Relaxed structures from a DFT study of Al on Mg's site next to Ti on Mg's site in MgO (Fm-3m)

They can include metastable forms, forms that only their symmetry keeps from distorting, and reference structures, such as a clean host or a free molecule. Many lattices were held, and may come from another functional. Learned potentials proposed many of the starting structures, and made any amorphous part.

A supercell with the defect (1 Al, 78 Mg, 80 O and 1 Ti atoms, charge +1, net moment 2 μB), relaxed in HSE06:
160
Lattice="4.2038 8.4076 -8.4076 8.4076 8.4076 4.2038 8.4076 -8.4076 4.2038" pbc="T T T"
Mg 4.201 6.308 -6.304
O 6.305 6.293 -6.315
Mg 6.306 8.407 -6.305
O 8.408 2.105 -4.204
Mg 10.509 2.103 -4.211
O 2.106 4.204 -4.206
Mg 4.204 4.204 -4.2
O 6.309 4.204 -4.2
Mg 8.408 4.204 -4.204
O 10.505 4.204 -4.214
O 4.205 6.306 -4.204
Mg 6.307 6.306 -4.2
O 8.408 6.303 -4.204
Mg 10.509 6.304 -4.21
O 6.307 8.405 -4.202
Mg 8.41 8.405 -4.203
O 10.512 8.403 -4.204
O 8.416 10.505 -4.204
Mg 10.51 10.503 -4.201
O 10.521 12.611 -4.214
Mg 12.597 12.611 -4.19
O 12.619 4.204 -2.156
Mg 6.306 0.001 -2.103
O 8.408 0 -2.101
Mg 10.509 0 -2.102
O 12.611 -0.002 -2.104
O 2.102 2.104 -2.104
Mg 4.204 2.105 -2.1
O 6.305 2.101 -2.1
Mg 8.404 2.101 -2.102
O 10.511 2.119 -2.089
Mg 12.613 2.091 -2.119
O 14.711 2.1 -2.103
O 4.209 4.204 -2.1
Mg 6.306 4.204 -2.101
O 8.421 4.204 -2.09
Mg 10.518 4.204 -2.126
Mg 14.726 4.204 -2.114
O 6.305 6.306 -2.1
Mg 8.404 6.306 -2.102
O 10.511 6.288 -2.089
Mg 12.613 6.316 -2.119
O 14.711 6.308 -2.103
Mg 6.306 8.406 -2.103
O 8.408 8.408 -2.101
Mg 10.509 8.408 -2.102
O 12.611 8.409 -2.104
Mg 14.714 8.408 -2.101
Mg 8.413 10.509 -2.103
O 10.513 10.508 -2.1
Mg 12.609 10.507 -2.1
O 14.713 10.522 -2.111
Mg 10.512 12.611 -2.098
O 12.624 12.611 -2.109
Mg 14.711 12.611 -2.079
Mg 6.306 -2.103 0
O 8.406 -2.102 -0.003
Mg 10.509 -2.106 0
O 2.1 -0.01 -0.013
Mg 4.204 0.002 0.004
O 6.304 -0.003 -0.003
Mg 8.403 -0.003 -0.003
O 10.506 0.009 0.013
Mg 12.613 -0.011 -0.001
Mg 2.102 2.105 -0.003
O 4.205 2.1 0.001
Mg 6.304 2.097 -0.002
O 8.405 2.102 0.006
Mg 10.496 2.091 -0.006
O 12.605 2.067 0.006
Mg 14.727 2.096 -0.002
Mg 4.204 4.204 -0.002
O 6.317 4.204 0.014
Mg 8.388 4.204 -0.004
Ti 12.605 4.204 0.002
O 14.778 4.204 -0.011
Mg 16.833 4.204 -0.005
Mg 6.303 6.31 -0.002
O 8.405 6.305 0.006
Mg 10.496 6.317 -0.006
O 12.604 6.341 0.006
Mg 14.726 6.311 -0.002
O 16.823 6.311 0
Mg 18.918 6.312 0.003
Mg 8.403 8.411 -0.003
O 10.506 8.399 0.013
Mg 12.613 8.418 -0.001
O 14.715 8.411 0.002
Mg 16.818 8.41 0
O 18.92 8.412 0
Mg 10.509 10.513 0
O 12.612 10.509 0
Mg 14.715 10.51 0.003
O 10.444 4.204 0.171
Mg 6.304 -4.204 2.096
O 8.405 -4.204 2.093
Mg 10.513 -4.204 2.098
Mg 4.205 -2.1 2.103
O 6.304 -2.103 2.096
Mg 8.406 -2.104 2.098
O 10.51 -2.104 2.1
Mg 12.612 -2.105 2.103
O 4.203 0 2.101
Mg 6.305 -0.002 2.101
O 8.418 0.01 2.101
Mg 10.507 -0.024 2.103
O 12.597 0.009 2.105
Mg 4.204 2.101 2.102
O 6.316 2.112 2.102
Mg 8.395 2.091 2.104
Mg 12.616 2.086 2.116
O 14.699 2.118 2.098
O 10.502 2.231 2.107
O 4.21 4.204 2.095
Mg 6.287 4.204 2.102
O 8.524 4.204 2.117
Al 10.482 4.204 2.124
Mg 14.74 4.204 2.088
O 16.826 4.204 2.102
O 10.502 6.176 2.107
O 6.316 6.296 2.102
Mg 8.395 6.316 2.104
Mg 12.616 6.322 2.116
O 14.699 6.29 2.098
Mg 16.821 6.306 2.101
O 18.921 6.307 2.103
O 8.418 8.398 2.101
Mg 10.507 8.431 2.103
O 12.597 8.399 2.105
O 12.437 4.204 2.152
O 10.493 4.204 4.082
O 8.407 -6.311 4.196
Mg 8.412 -4.204 4.185
O 10.515 -4.204 4.196
O 8.407 -2.097 4.196
Mg 10.51 -2.105 4.201
O 12.613 -2.1 4.204
Mg 8.405 -0.001 4.203
O 10.508 0.01 4.191
Mg 12.612 -0.003 4.207
O 14.711 0.003 4.201
O 8.409 2.103 4.201
Mg 10.504 2.092 4.214
O 12.603 2.104 4.203
Mg 14.713 2.103 4.204
O 16.814 2.102 4.201
Mg 12.612 4.204 4.22
O 14.699 4.204 4.185
Mg 16.819 4.204 4.201
O 8.409 6.304 4.202
Mg 10.504 6.315 4.215
O 12.603 6.303 4.203
Mg 12.611 -2.101 6.305
O 12.611 0 6.304
Mg 14.712 0.002 6.305
Mg 12.612 2.1 6.306
O 14.712 2.103 6.3
Mg 16.814 2.104 6.302
O 12.596 4.204 6.294
Mg 16.813 0.001 8.406
